Calculated properties

r²SCAN on HSE06 geometries gives Taᵢ in α-Al₂O₃ (R-3c) (charge +2, spin 1/2, about Ci symmetry, nucleus: O with 4 Al at 1.88 to 2.21 Å and 1 Ta at 2.08 Å, 2.08 Å from the atom with the most spin, mean of 2 alike) (remark: this charge is never the stable one; in a test radical the isotropic part was over 25% off the all-electron value) a ¹⁷O A_iso of 0.29 MHz and an anisotropic ¹⁷O hyperfine coupling constant b (A∥ = a + 2b) of -3.87 MHz.
HISS predicts that S_N–Li_Ga in hexagonal GaN (M_tot = 1 μ_B at q = 0, M_tot = 0 μ_B at q = -1) (remark: such barriers missed their lab check, and real ones can be far lower) has a classical electron-capture energy barrier from the crossing of the configuration-coordinate curves, initial charge 0 of 1.16 eV, a non-radiative electron-capture barrier by Marcus theory, starting from charge state 0 of 1.27 eV and a Marcus barrier for valence-band hole capture by the -1 charge state of 0.05 eV.
rev-vdW-DF2 with HSE06 band edges gives Gd_Zn in cubic ordered Mg₀.₁₂₅Zn₀.₈₇₅Se (F-43m) (ordered alloy, Wyckoff position 4b coordinated by 4 Se atoms at 2.47 Å on average, using elemental reservoirs) (remark: the guest's 4f shell is frozen; not checked against measurements) a defect formation energy at mid-gap of -1.54 eV and a favoured charge state with the Fermi energy at the middle of the band gap of 1 e.
r²SCAN-D4/SMD//B3LYP-D4 predicts that HF₂⁻ attack on Si(SiH₃)₃-H (a cluster representing silicon) with Si–H cleavage in water (no extra explicit waters, [etchant] = 1 mol/L, by an associative mechanism) (remark: this method missed its lab check; with so few waters the barrier may be far off) has a ΔG‡ at 25 °C (maximum rise in G from the reactants or any prior minimum) of 77.3 kJ mol⁻¹ and a log10(k_Eyring/s⁻¹) per bond at 25 °C with 1 mol/L etchant of -0.8.
harmonic transition-state theory on RPBE//rev-vdW-DF2 predicts that the reaction ZrCp2Cl2* → ZrCpCl2* + (Cp)* on Si-terminated ZrSi2(021) (axes c < a < b) (remark: the barrier may be far too high, as the path may not begin at the reactant's lowest pose; the saddle is mainly another motion than the bond's breaking; the reactant is unbound in this method, so this means little) has a log10 of the rate constant of the forward reaction in s⁻¹ at 200 °C of 3.2, a log10 of the rate constant of the forward reaction in s⁻¹ at 300 °C of 4.9 and a log10 of the rate constant of the forward reaction in s⁻¹ at 400 °C of 6.1.
r²SCAN+rVV10 gives perovskite SrTiO3 with 4 Ca for Sr and 4 Hf for Ti in 8 formula units (one quasi-random cell, stress-free, space group P1) (remark: not checked against measurements) a Ca effective coordination number of 7.5, a largest deviation of Ca from its ideal lattice site of 0.28 Å, an average bond length d_av of Ti of 1.953 Å, a min. Ti bond length of 1.845 Å, a Ti effective coordination number of 5.6 and a largest deviation of Ti from its ideal lattice site of 0.15 Å.
DFT-r2SCAN predicts that Cr migration by the interstitial mechanism in WN (Pm-3m) has a Bader charge on Cr at the saddle point of 1.25 e, a local magnetic moment on Cr in the transition state of 2.13 μ_B, a transition-state relaxation volume of 10.8 Å³ and a shortest Cr–N separation in the transition-state geometry of 2.02 Å.
DFT (LDA) predicts that wurtzite ZnO with Cd on 25% of the cation sites ((0001) film at 0% biaxial strain, one quasi-random Zn36Cd12O48 cell, single domain) (remark: not checked against measurements; the gap is narrow, which makes responses unsure) has a stiffness coefficient C11 of 196 GPa, a stiffness coefficient C12 of 131 GPa, a stiffness coefficient C13 of 118 GPa, a stiffness coefficient C33 of 200 GPa and a stiffness coefficient C44 of 31 GPa.
G0W0@ωB97X-D3(BJ)//ωB97X-D3(BJ) predicts that gaseous Al(OEt) (name: ethoxoaluminium) (remark: not checked against measurements) has an ionization energy of occupied level 8, counted from the highest, degenerate levels grouped of 20.6 eV, an ionization energy of occupied level 9, counted from the highest, degenerate levels grouped of 24.1 eV and an ionization energy of occupied level 10, counted from the highest, degenerate levels grouped of 30.4 eV.
optB86b-vdW on r²SCAN geometries gives La_Ta in cubic TaC (Fm-3m) (remark: not checked against measurements) a dissolution energy of La with elemental bulk La and Ta as reference states of 4.00 eV.
DFT-r2SCAN gives an In atom (neighbours O at 2.06, 2.15, 2.18 and 2.32 Å; H at 1.81 Å; nearest metal Zn at 3.10 Å; 1.81 Å from the defect) at an O vacancy with one H 2.5 Å away (charge -1; as H on metal; the missing O was bonded to 3 In; the metals nearest to the vacant site are In at 1.9 Å, In at 2.2 Å, In at 2.4 Å, In at 2.5 Å and Ga at 3.6 Å) in amorphous multicomponent oxide with In, Ga and Zn cations in a mole ratio of 5:1:6 (remark: such values missed their lab check, which had only other elements; a learned potential made the glass; it may ionize in a larger cell; metals trap two of the electrons, and in HSE06 such forms are almost never as stable as charge +1; includes a lasting rearrangement of the glass) a quadrupole coupling constant C_Q of ¹¹⁵In of -188 MHz and a quadrupole asymmetry parameter η of 0.89.
G0W0@ωB97X-D3(BJ)//ωB97X-D3(BJ) gives gaseous ZrCl3(OCH2CF3) (name: trichloro(2,2,2-trifluoroethoxo)zirconium) (remark: not checked against measurements) an ionization energy of occupied level 13, counted from the highest, degenerate levels grouped of 17.4 eV, an ionization energy of occupied level 14, counted from the highest, degenerate levels grouped of 17.5 eV, an ionization energy of occupied level 15, counted from the highest, degenerate levels grouped of 19.6 eV, an ionization energy of occupied level 16, counted from the highest, degenerate levels grouped of 20.8 eV, an ionization energy of occupied level 17, counted from the highest, degenerate levels grouped of 22.9 eV and an ionization energy of occupied level 18, counted from the highest, degenerate levels grouped of 24.6 eV.
DFT-HSE06 gives a vacancy of Sb next to interstitial H in zinc-blende GaSb (F-43m) (in its lowest form at each charge) (remark: a charge isn't stable at this strain; not checked against measurements) an E_f(ε) − E_f(0) for charge state q = +2 with E_F at the VBM, biaxial strain ε = -2% in the (001) plane, most favorable orientation of 261 meV.
r²SCAN with HSE06 band edges gives Moᵢ in cubic ordered Ga₀.₂₅Al₀.₇₅P (P-43m) (alloy with ordered site occupancies) (remark: a lower state may be missing; such peaks were too low in GaN) a peak emission energy E_em for hole capture at charge 0 (if radiative) of 0.98 eV.
DFT-HSE06 gives an O atom (bonded to 4 Al at 1.78 to 2.13 Å; 3.4 Å from the defect's centre; 5.1 Å into the amorphous Al2O3 from the interface at the C face (000-1) of 4H-SiC) at an O vacancy (charge +2; 5.3 Å into the amorphous Al2O3 from the interface at the C face (000-1) of 4H-SiC) in a stack of Al₂O₃/4H-SiC(0001) (remark: one small model of the interface; includes a wider rearrangement of the stack) a ground-state intrinsic atomic orbital charge q_IAO of O of -0.87 e.
ωB97M-V//ωB97X-D3(BJ) predicts that the gas-phase dissociative ionization e⁻ + Zr(OMe)4(NCMe) → Zr(OMe)4⁺ + MeCN + 2 e⁻ (NCMe: acetonitrile) (remark: not checked against measurements) has a thermochemical threshold at 0 K of 9.28 eV.
DFT-HSE06 predicts that Ru_N in free-standing monolayer h-BN (remark: such sites, shapes and spins missed their lab check) has a net spin magnetic moment (q = -1) of 0.0 μ_B, a nearest-neighbor Ru–B distance in charge state -1 of 1.93 Å and a Bader net charge on ruthenium in charge state -1 of -0.78 e.
DD-PBE0 on r²SCAN geometries gives iron interstitial in hydrogenated silicon nitride glass (SiN:H), 20 at.% hydrogen (net charge +2, Fermi energy at midgap, cell average over ground-state sites) (remark: not checked against measurements; the glass is a bond-switching model; the guest binds to a flaw of the glass in some cells) a dissolution energy with respect to a free Fe atom of -1.59 eV.
DFT-HSE06 predicts that v_O–F_O in A-La₂O₃ (charge -2, spin 3/2, on the O site with 6 La at a mean 2.73 Å and the O site with 4 La at a mean 2.39 Å, about Cs symmetry, nucleus: La with 6 O at 2.41 to 2.86 Å, 3.69 Å from the atom with the most spin) (remark: the ground state is unsure) has a N↑ − N↓ in the atom's Voronoi cell of 0.194 electrons, a p-orbital spin population in the atom's PAW sphere of 0.008 electrons, an integrated d spin density inside the atomic PAW sphere of 0.075 electrons and a f-electron spin density integrated over the atomic PAW sphere of 0.011 electrons.
DFT (LDA) predicts that AlN:Ca,Sn (4.17 and 4.17 cat%, respectively), layered hexagonal structure with the layers fixed flat (fully relaxed Al₄₄Ca₂Sn₂N₄₈ supercell, one special quasi-random structure) (remark: not checked against measurements) has an a of 3.319 Å and a lattice constant c of 4.177 Å.
r²SCAN-D4/SMD//B3LYP-D4 predicts that the aqueous cleavage of the Si-O bond of SiH2(GeH3)-OH (a cluster model of SiGe) by H3PO4 (3 further explicit waters, etchant at 1 mol/L, direct path with no adduct) (remark: this method missed its lab check; the change with temperature is unreliable) has a log10(k_Eyring/s⁻¹) per bond at 80 °C with 1 mol/L etchant of 2.4 and a log10(k_Eyring/s⁻¹) per bond at 160 °C with 1 mol/L etchant of 2.5.
TASK on r²SCAN geometries gives P-doped In₂O₃ (Ia-3, 9.5×10²⁰ cm⁻³, 3.12% of In sites substituted) (ordered neutral dopants, site CN = 6 (O neighbors), undoped-host lattice (r2SCAN), site sym. 2, w/o SOC) (remark: not checked against measurements) an E_F − E_C (undoped host with the same number of electrons in jellium) of 1.612 eV.
r²SCAN+rVV10//rev-vdW-DF2 predicts that the reaction Rh(CH2CHCHCH2)(Cp)* → Rh(Cp)* + CH2CHCHCH2* on Rh(111) precovered with 1.9 (Cp) per nm² (1.57 nm² cell) (remark: the same calculation in rev-vdW-DF2 missed its lab check on clean surfaces' barriers; the barrier may be too high, as the path starts above the reactants' lowest state; DFT didn't follow the whole path; the slab's lower magnetic state isn't used) has an energy of the activated complex relative to the reactant in the gas phase of -0.80 eV.
DFT-r2SCAN predicts that O on P's site next to O on P's site in zinc-blende GaP (F-43m) (charge -2) has a Ga Bader charge (one atom, 1.9 Å from the defect center) of 0.82 e, a Ga Bader charge (one atom, 2.1 Å from the defect center) of 1.24 e, a Ga Bader charge (one atom, 2.4 Å from the defect center) of 0.85 e, a Ga Bader charge (one atom, 2.9 Å from the defect center) of 0.50 e, a Ga Bader charge (one atom, 3.0 Å from the defect center) of 1.03 e and a P Bader charge (one atom, 3.1 Å from the defect center) of -0.81 e.